When the C_Al–Si_Al complex in α-aluminium oxide (C3 geometry, q = 0) is calculated with PBEsol at r2SCAN's lattice, the average distance between the defect C atom and 3 neighboring O atoms is 1.495 Å and the average distance between the defect Si atom and 3 neighboring O atoms is 1.762 Å. When the etch step (*O)2ZrF2 + HF(g) → (*O)ZrF3···*OH (HF adding across the Zr-O back bond; once the site has reacted with 1 HF; Zr in place of the reacting Si atom; the site also has a dative bond to *OH) on OH-terminated α-cristobalite SiO2(101) (4.9 single silanols/nm²) (lateral cell area of 1.63 nm²) is calculated with transition-state theory on r2SCAN+rVV10 (remark: this method missed its lab check on barriers), the log10 k_ads→TS (s⁻¹) at 25 °C, adsorbed state as reactant is 10.3, the log10 k_ads→TS (s⁻¹) at 250 °C, adsorbed state as reactant is 11.5 and the log10 k_ads→TS (s⁻¹) at 600 °C, adsorbed state as reactant is 12.2. When an O atom (neighbours Zn at 1.94 Å (which has 4 O), Ga at 2.06 Å (5 O), Zn at 2.12 Å (5 O), In at 2.30 Å (5 O); 3.25 Å from the defect) at an O vacancy (charge 0; the missing O was bonded to 3 In and 1 Zn; nearest metals In at 1.8 Å, Zn at 1.8 Å, In at 2.5 Å, In at 3.1 Å and Zn at 3.6 Å) in amorphous In-Ga-Zn oxide (In:Ga:Zn = 4:2:3) is calculated with r2SCAN with a full core hole (remark: such values missed their lab check; a learned potential made the glass), the chemical shift of the O K absorption edge onset vs. the same atom with the defect absent is 0.20 eV and the ΔE_centroid (O K-edge XAS, relative to the same atom without the defect) is -0.06 eV. When a free-standing (111) film of 5 cation layers cut from cubic (Fm-3m) ZrO2 (with 4 H2O taken up on each face per 45 Å² cell) is calculated with LDA on r2SCAN+rVV10 geometries (remark: not checked against measurements; the film left that phase as it relaxed, and what it became depends on the search), the slab energy in excess of the bulk crystal and free H2O at 0 K, divided by the total area of both surfaces is -0.809 J/m2 and the formation energy relative to monoclinic P21/c bulk and gas-phase H2O at 0 K is -130.8 meV per cation. We ran scalar-relativistic r2SCAN on the Zn–I pair (neutral atoms, isolated) (pair potential normalized to the Coulomb repulsion of the bare nuclei, lowest electronic state obtained) (remark: not checked against measurements) and found that its V(r)/[Z₁Z₂e²/(4πε₀r)] at a separation of 0.7 Å is 0.0230, its V(r)/[Z₁Z₂e²/(4πε₀r)] at a separation of 0.8 Å is 0.0160, its V(r)/[Z₁Z₂e²/(4πε₀r)] at a separation of 0.9 Å is 0.0109, its V(r)/[Z₁Z₂e²/(4πε₀r)] at a separation of 1 Å is 0.00743, its V(r)/[Z₁Z₂e²/(4πε₀r)] at a separation of 1.1 Å is 0.00513 and its V(r)/[Z₁Z₂e²/(4πε₀r)] at a separation of 1.2 Å is 0.00358. We ran rev-vdW-DF2 on the reaction cyclo[CH(SiCl2)CHCHCHCH]* → (Cp)* + SiCl2* on Si-terminated tetragonal MoSi2(112) and found that its transition-state Si–C bond length for the bond being broken is 2.40 Å, its ν_imag of the transition state (magnitude, slab frozen) is 231 1/cm, its transition-state net Bader charge of the adsorbate is -1.68 e and its ZPE difference between transition state and initial state is -0.06 eV. When the reaction Si-N + H2O → Si-OH + H-N of one molecule with one Si-N bond in amorphous hydrogenated silicon-rich nitride (SiN:H) with 13 atomic percent hydrogen (simulation cell Si52N56H16) (at one 1.73 Å bond picked as typical, with the attacked Si bonded to 1 H, 2 N and 1 Si, and the leaving N to 3 Si at angles of 108° and 127° to the bond) is calculated with r2SCAN+rVV10 (remark: this method missed its lab check on reaction energies; the glass is a bond-switching model; the attacked bond doesn't fully break), the energy of reaction from the separated gas molecule and glass, negative when energetically favored is 0.42 eV. When the gas-phase dissociative ionization e⁻ + CHClBrI → CHClI + Br⁺ + 2 e⁻ is calculated with B2GP-PLYP-D3(BJ)//ωB97X-D3(BJ) (remark: this method's mean absolute error is over its lab check's limit), the thermochemical onset at 0 K is 14.13 eV. We ran r2SCAN+rVV10 on the reaction Si-OH + H2O → Si-OH + H2O of one molecule with one Si-OH bond in amorphous SiO2 with one OH group per six Si atoms (Si36O75H6 model) (at one 1.61 Å bond picked as typical, with the attacked Si bonded to 4 O, and the leaving O to 1 H and 1 Si at an angle of 127° to the bond, with the molecule beside it, before it reacts) (remark: the glass is a bond-switching model) and found that its Si–O distance for the scissile bond (attacked to departing atom) is 1.62 Å, its r(Si_attacked–O_molecule) is 3.51 Å, its internuclear distance r from the transferred H to the O of the attacking molecule is 0.97 Å and its separation between the departing oxygen and the hydrogen being transferred is 2.19 Å. When gaseous TiCl4(py) (py: pyridine) is calculated with PBE0-D3(BJ), the d(Ti-Cl), centre to ligand is 2.201 Å, the d(Ti-N), centre to ligand is 2.341 Å, the intrinsic atomic orbital charge on the central Ti is 1.21 e and the Bader charge of the central Ti atom is 2.11 e. We ran r2SCAN+rVV10 on an F atom (bonded to Ti of the surface; one of 2 alike) of reacted XeF2 (split into Xe (with no bond to the surface) and 2 × F (on Ti)) on (111) surface of TiN with a full oxygen overlayer where the next nitrogen layer would lie and hydrogen on every third oxygen atom (coverage = 1.08/nm2) (remark: an idealized termination; other products may be lower) and found that its adsorbate–substrate bond distance d(F–Ti) is 1.80 Å and its height above the topmost non-hydrogen atom of the adsorbate-free surface is 2.4 Å. We ran PBEsol on Cr_i in diamond cubic elemental silicon in Fd-3m, No. 227 (charge state +1, 5 unpaired electrons) and found that its isotropic on-site force constant of Cr is 6.1 eV/Å². When aqueous-phase scission of the germanium–oxygen bond in GeCl(OH)2-OGeH3 (a molecular model for GeO2) by the F⁻ ion (3 additional explicit waters, etchant concentration 1 mol/L, associative mechanism, alternative to the lowest-energy path located) is calculated with ωB97M-V/SMD//B3LYP-D4 (remark: this method missed its lab check), the Δ‡G at 25 °C (greatest increase from the reactants or any preceding local minimum) is 79.5 kJ mol⁻¹. When O_i in tetragonal titanium trialuminide (TiAl3) in I4/mmm, No. 139 (lowest-energy site, O coordinated by 3 Al and 2 Ti, O from H2O with H2 as by-product) is calculated with r2SCAN (remark: not checked against measurements), the dissolution energy neglecting zero-point vibrations is 0.23 eV and the heat of solution with zero-point correction is -0.01 eV. When the originally adsorbate-free (111) facet of bixbyite In2O3 after an uptake of 6.8 HF per nm² (lateral cell area of 1.78 nm²) is calculated with r2SCAN+rVV10 (remark: a rebuilt layer, which a real surface needn't reach), the number of severed backbonds in the slab cell is 10. We ran rev-vdW-DF2//r2SCAN+rVV10 on the reaction SiHCl(g) + H* → SiH2Cl* (insertion in a surface bond) at a surface Ge atom next to Ge on H-covered Si(001)-2×1 (2.36 nm² cell) (remark: not checked against measurements) and found that its reactant adsorption energy (negative if bound) is -0.87 eV and its E_rxn (product vs. separated reactants) is -2.39 eV.